A Li atom occupying a C lattice site in 3C-SiC (charge state +1, 2 unpaired electrons, off-site Li resembling a vacancy-interstitial pair) was studied in HSE06 (remark: from a small supercell, whose images affect the defect strongly; rough, as a distortion around the defect is nearly unstable), where its stretching force constant between Li and Si (the 7th nearest Si among the neighbors of Li and of its starting site) equals 0.1 eV/Å².